First-principles data

Q: What does one-shot HSE06 on r2SCAN+rVV10 orbitals and geometries give for an isolated slab with 8 metal-atom layers built from bulk ferroelectric Pca21 HfO2 in the (101) orientation (polar axis c, at -1.5% biaxial strain, with 1 × (OH⁻ added on the positive face and H⁺ added on the negative face) per 35 Å² cell) (remark: not checked against measurements; sensitive to the arrangement of H; the k-mesh can miss a band edge)?
A: The Eea relative to the bulk conduction-band edge (positively polarised face) is 0.96 eV and the electron affinity from the bulk CBM at the negative polar surface is 0.83 eV.

Q: What does one-shot HSE06 on r2SCAN+rVV10 orbitals and geometries give for a freestanding (111)-oriented monoclinic ZrO2 (P21/c) thin film with a thickness of 8 cation layers (with 4 × (O replaced by 2 F) on each face per 49 Å² cell) (remark: not checked against measurements; the k-mesh can miss a band edge)?
A: The electron affinity from the bulk CBM, averaged over both surfaces is 5.21 eV.

Task: estimate the r2SCAN+rVV10 result for an isolated slab with 6 metal-atom layers built from bulk ferroelectric Pca21 Hf0.5Zr0.5O2 in the (100) orientation (polar axis c, Hf and Zr in alternate planes, at +1.5% biaxial strain, bare) (remark: not checked against measurements; it may have no barrier to the lower form; only metastable; the k-mesh can miss a band edge).
Answer: Eea relative to the bulk conduction-band edge (positively polarised face) 3.36 eV and electron affinity from the bulk CBM at the negative polar surface 3.53 eV